ordered AlSe0.5S0.5 (P-3m1) / revPBE+D3(BJ) / formation energy from the elements -0.79 eV per atom
ordered Mg0.5Zn0.5In2O4 (F-43m) / DFT-PBE / formation energy from the elements -1.70 eV per atom